Calculated properties

We ran r2SCAN meta-GGA on a C dangling bond (backed by three C) with added H near the interface of SiO2 on diamond(111) (0.9 Å into the diamond from interface 2) (remark: one site in one model; a lower structure may be missing; not checked against measurements) and found that its binding energy (positive if bound) relative to interstitial H 3.0 Å into the diamond (Fermi level at the VBM of diamond) is 6.00 eV, its binding energy (positive if bound) relative to interstitial H 3.0 Å into the diamond (Fermi level at mid-gap of diamond) is 6.95 eV and its binding energy (positive if bound) relative to interstitial H 3.0 Å into the diamond (Fermi level at the CBM of diamond) is 4.27 eV.

When the reaction O-H* + AlH3(NMe3) → O-AlH2(NMe3)* + H2 (first ligand exchange) on α-cristobalite SiO2(101) surface with 4.9 single silanol groups/nm² (1.63 nm² cell) is calculated with rev-vdW-DF2//r²SCAN+rVV10 (remark: not checked against measurements), the adsorption energy E_ads of the reactant (negative = exothermic) is -0.74 eV, the ΔE_rxn (separated reactants → separated products) is -1.93 eV, the E_rxn at the preferred site among those considered (non-interacting reactants to non-interacting products) is -2.07 eV, the reaction energy ΔE_r before product desorption, referenced to the separated reactants is -1.99 eV and the volatile by-product desorption energy is 0.06 eV.

We ran r²SCAN+rVV10 on the etch step H(g) → H (on the site's neighbour Si), with the surface's Si-Si parted (the first reaction of H• near the Si-Si back bond of (*Si)2(*SiH)SiH; biaxially strained by -2%) on H/Si(100)-(2×1) with H-Si-Si-H dimers (1.14 nm² cell) and found that its change in the slab's outward dipole per simulation cell from the unreacted surface to the products before desorption is -0.06 e Å.

When the Zn-Zr pair (Zn_Al–Zr_Al) in AlN (charge +1, spin 1/2, about Cs symmetry, nucleus: Al with 4 N at 1.87 to 1.90 Å, 1.9 Å from the atom with the most spin) is calculated with HSE06 hybrid DFT, the ²⁷Al quadrupolar coupling constant is 4.66 MHz, the asymmetry of the EFG tensor is 0.47, the net spin within the atom's Voronoi cell is -0.002 electrons, the s-orbital spin population in the atom's PAW sphere is -0.003 electrons, the p-projected spin magnetization within the atom's PAW sphere is -0.004 electrons and the d contribution to the site's PAW-sphere spin magnetisation is 0.003 electrons.

We ran rev-vdW-DF2//r²SCAN+rVV10 on the reaction ZrBr3* + F* + HBr(g) → ZrBr4* + HF(g) at a top Zr atom (originally bonded to 6 F; already out on the surface, 6.4 Å from its lattice site) on fluorinated monoclinic ZrO2(-111), with 18.0 F per nm² (in a rebuilt form of the surface, 1.33 nm² cell) (remark: not checked against measurements; a state may be metastable; the surface has many rebuilt forms, and lower ones may exist; the surface is metastable, as it has a lower form) and found that its ligand-uptake reaction energy is 0.49 eV.

When the gas-phase dissociative ionization e⁻ + BMe2(SiMe3) → BMe2⁺ + SiMe3 + 2 e⁻ is calculated with r²SCAN-D4//ωB97X-D3(BJ) (remark: not checked against measurements), the E_th (thermochemical, 0 K) is 9.42 eV.

When S trapped at a vacancy of Si in CoSi (space group P213) (S next to 7 Co and 6 Si, including the vacancy's formation, S taken from H2S with release of H2, removed Si referred to the pure element) is calculated with RPBE on rescaled r²SCAN geometries (remark: not checked against measurements), the heat of solution without zero-point correction is 2.61 eV and the solution energy E_sol with r²SCAN ZPE is 2.53 eV.

When an O atom (bonded to 4 In; 2.74 Å from the defect) at an O vacancy holding two H (charge +2; as one H on metal and a hydroxyl; the missing O was bonded to 2 In and 1 Zn; nearest metals Zn at 1.8 Å, In at 2.2 Å, In at 2.5 Å, In at 3.4 Å and In at 3.4 Å) in In-Zn-O in the amorphous phase (In:Zn at. ratio 5:1) is calculated with LAK on r²SCAN geometries (remark: such values missed their lab check; a learned potential made the glass), the oxygen-17 quadrupolar coupling C_Q is 3.21 MHz.

We ran rev-vdW-DF2 on NH3* → NH2* + H* on Ir(111) precovered with 2.9 CH2CHCH2/nm² (1.03 nm² cell) and found that its N-H bond length in the transition state (breaking bond) is 1.59 Å, its abs(ν_imag) at the TS, rigid slab is 900 1/cm, its net QTAIM charge on the adsorbate in the transition state is -0.13 e and its E_ZPE(TS) − E_ZPE(IS) is -0.22 eV.

We ran r2SCAN meta-GGA on a freestanding [2-1-10]-oriented nanowire, 1.56 nm in diameter, of TaN (space group P-6m2) (52 atoms per repeat, as Ta26N26) (remark: magnetic here, unlike the bulk, perhaps spuriously; another spin state competes) and found that its largest atomic moment, m_max is 0.49 μB, its min. on-site moment μ_min (negative if antiparallel to μ_max) is -0.03 μB and its sum of local magnetic moments per 52-atom cell is 2.48 μB.

We ran TASK on oxygen vacancy with incorporated selenium near the interface between amorphous Al2O3 and the amorphous InGaZnO4 beneath it (0.2 Å into the amorphous InGaZnO4 from interface 1) (remark: one site in one model; the glass itself may hold the carrier; the passivant doesn't stay bonded at the defect; includes a wider rearrangement of the stack; an unsure charge correction; its depth differs with its charge; the same calculation in HSE06 missed its lab check) and found that its ε(+6/+4) − E_VBM, a-InGaZnO4 is 0.45 eV.

When an In atom (bonded to 6 O; 3.69 Å from the defect) at interstitial H (charge -1; as H on metal; nearest metals Ga at 1.5 Å, In at 2.2 Å, Ga at 2.7 Å, Ga at 3.1 Å and Ga at 3.2 Å) in In-Ga-O in the amorphous phase (In:Ga at. ratio 1:5) is calculated with r2SCAN meta-GGA (remark: such values missed their lab check, which had only other elements; a learned potential made the glass; usually not the lowest form at this charge), the C_Q(¹¹⁵In) is 235 MHz and the asymmetry η_Q of the quadrupole coupling tensor is 0.89.

We ran r²SCAN+rVV10 on rescaled rev-vdW-DF2 geometries on subsurface interstitial F under the Ru(10-10) surface (1.4 F atoms/nm², most stable site up to 2.15 Å deep) (remark: the same calculation in rev-vdW-DF2 missed its lab check on pure metals; a host atom moved far off its site) and found that its absorption energy of fluorine with respect to gaseous HF minus half a molecule of H2 (negative values are exothermic) is 4.25 eV and its relative energy (on-surface fluorine taken as zero) is 5.06 eV.

When gaseous ZrCl3(hfac) (name: trichloro(hexafluoroacetylacetonato)zirconium) is calculated with ωB97X-D3(BJ), the distance from the Zr centre to the nearest ligand Cl atom is 2.324 Å, the largest Zr–Cl separation between centre and ligand is 2.337 Å, the distance from the Zr centre to the nearest ligand O atom is 2.094 Å, the largest Zr–O separation between centre and ligand is 2.200 Å, the smallest Cl–Zr–Cl bond angle is 101 deg and the widest Cl–Zr–Cl angle is 115 deg.

When ZnO:Br (P6₃mc) with [Br] = 5.9×10²⁰ cm⁻³ (1.39% of O sites) (periodic array of neutral dopants, at the undoped r2SCAN lattice, no spin-orbit coupling) is calculated with TASK on r²SCAN geometries (remark: not checked against measurements), the v_doped/v_undoped (band velocity at the Fermi surface, supercell folding corrected) is 1, the unfolded-band spectral weight at k_F is 98 %, the Br-derived fraction of the band at the Fermi level E_F is 0.6 % and the pre-doping band weight on the replaced atom at E_F is 0.7 %.

When [Pt(C3H4N2)(H2O)3]2+ = [Pt(C3H4N2)(OH)(H2O)2]+ + H+ (aqueous) (ligand, in any protonation state: imidazole) is calculated with ωB97M-V/C-PCM//B3LYP-D4 with no outer waters and a literature proton hydration energy (remark: the same calculation in ωB97M-V/SMD missed its lab check), the pKa value at 25 °C is -5.6.